| Formula | Space group | System | Theory | Remark | Result |
|---|---|---|---|---|---|
| UBaSi2O8 | Cmcm | - | DFT (r2SCAN) | - | computed electronic band gap 2.73 eV |
| ThCu2GeSi | I4mm | - | DFT (r2SCAN) | - | average volume per atom 17.0 Å³ per atom |
| Cu13La2Ba2 | R-3m | - | DFT (r2SCAN) | - | average volume per atom 22.2 Å³ per atom |
| Rh6SiAsP | I4mm | - | DFT (r2SCAN) | - | decomposition energy (negative if stable) 7 meV/atom; D(EF) 0.42 per eV per atom |
| CaNi3Zn2 | P6/mmm | (10-10) surface | RPBE | - | RPBE-calculated nitrogen adsorption energy ΔE_N* -0.74 eV |
| Au4La3Ge4 | Immm | (107)-oriented surface | the study of a molecule's splitting in DFT (r²SCAN, on a path from the gas that only a learned potential relaxed) | on (107) | r2SCAN H2(g) dissociative chemisorption barrier 0.00 eV |
| RhNbTh | P4/nmm | - | r²SCAN+rVV10 | - | density 11.07 g cm⁻³; decomposition energy (negative if stable) 185 meV/atom; cohesive energy of the solid 6.78 eV/atom; D(EF) 0.89 per eV per atom |
| ThNCl | P4/nmm | face: (0 0 1) | DFT (r2SCAN) | - | weighted surface energy γ̄ (Wulff shape) 0.51 J/m²; Wulff area ratio A_{hkl}/A_total for the dominant form 64 %; Wulff shape flatness 4.06; elongation of the Wulff shape 1; Wadell sphericity of the Wulff polyhedron 0.68; E_f of a 5 nm nanoparticle -2.333 eV/atom |